First-principles data

CCSD(T)//ωB97X-D3(BJ) run on gaseous CI2, name: diiodomethylene finished: vertical ionization potential = 8.67 eV, IP_ad = 8.15 eV
B2GP-PLYP-D3(BJ)//ωB97X-D3(BJ) run on gaseous CuCl(py), name: chloro(pyridine)copper (remark: not checked against measurements; the double hybrid and the other functionals disagree) finished: vertical ionization potential = 9.42 eV
CCSD(T)//ωB97X-D3(BJ) run on gaseous Fe(OH)2, name: dihydroxoiron (remark: not checked against measurements) finished: vertical ionization potential = 9.31 eV, IP_ad = 8.97 eV
B2GP-PLYP-D3(BJ)//ωB97X-D3(BJ) run on gaseous TeMe(NHMe), name: methyl(methylamido)tellurium (remark: not checked against measurements) finished: vertical ionization potential = 7.93 eV, IP_ad = 7.27 eV
PBE0-D3(BJ)//ωB97X-D3(BJ) run on gaseous ScCl2(OEt), name: dichloro(ethoxo)scandium (remark: not checked against measurements) finished: vertical ionization potential = 10.21 eV, IP_ad = 9.65 eV, vertical electron affinity = 1.00 eV, EA (adiabatic) = 1.23 eV, vertical electron detachment energy of the anion = 1.49 eV
r2SCAN-D4//ωB97X-D3(BJ) run on gaseous RhCp(CO), name: carbonyl(cyclopentadienyl)rhodium (remark: not checked against measurements; a ground state's spin is unsure) finished: vertical ionization potential = 6.89 eV, IP_ad = 6.81 eV, vertical electron affinity = 1.28 eV, EA (adiabatic) = 1.65 eV
B2GP-PLYP-D3(BJ)//ωB97X-D3(BJ) run on gaseous InCl3(PMe3), name: trichloro(trimethylphosphine)indium (remark: not checked against measurements) finished: vertical ionization potential = 9.85 eV, IP_ad (cation is a complex of weakly interacting fragments) = 8.89 eV, EA (adiabatic) = 1.29 eV, vertical electron detachment energy of the anion = 2.68 eV
CCSD(T)//ωB97X-D3(BJ) run on gaseous GaMe(NMe3), name: methyl(trimethylamine)gallium (remark: not checked against measurements) finished: vertical ionization potential = 6.94 eV, IP_ad = 6.40 eV
PBE0-D3(BJ)//ωB97X-D3(BJ) run on gaseous Rh(acac)3, name: tris(acetylacetonato)rhodium (remark: not checked against measurements) finished: vertical ionization potential = 7.32 eV, IP_ad = 7.27 eV, EA (adiabatic) = 0.59 eV, vertical electron detachment energy of the anion = 1.95 eV
B2GP-PLYP-D3(BJ)//ωB97X-D3(BJ) run on gaseous WBr, name: tungsten monobromide (remark: not checked against measurements; includes a large, rough spin-orbit shift) finished: vertical ionization potential = 7.87 eV, IP_ad = 7.72 eV, vertical electron affinity = 1.54 eV
CCSD(T)//ωB97X-D3(BJ) run on gaseous GeHMe2Cl, name: chlorodimethylgermane (remark: not checked against measurements) finished: vertical ionization potential = 10.63 eV, IP_ad = 9.94 eV
r2SCAN-D4//ωB97X-D3(BJ) run on gaseous Ir(acac)3, name: tris(acetylacetonato)iridium (remark: not checked against measurements) finished: vertical ionization potential = 6.44 eV, IP_ad = 6.32 eV
B2GP-PLYP-D3(BJ)//ωB97X-D3(BJ) run on gaseous SiEt4, name: tetraethylsilane (remark: not checked against measurements) finished: vertical ionization potential = 9.55 eV, IP_ad = 8.62 eV
PBE0-D3(BJ)//ωB97X-D3(BJ) run on gaseous Ru(OH)4, name: tetrahydroxoruthenium (remark: not checked against measurements) finished: vertical ionization potential = 9.00 eV, IP_ad = 8.52 eV, vertical electron affinity = 0.48 eV, EA (adiabatic) = 2.50 eV, vertical electron detachment energy of the anion = 2.90 eV
CCSD(T)//ωB97X-D3(BJ) run on gaseous CS2, name: carbon disulfide finished: vertical ionization potential = 10.07 eV, IP_ad = 10.04 eV
PBE0-D3(BJ)//ωB97X-D3(BJ) run on gaseous PH2(OEt), name: ethoxyphosphine (remark: not checked against measurements) finished: vertical ionization potential = 9.73 eV, IP_ad = 8.60 eV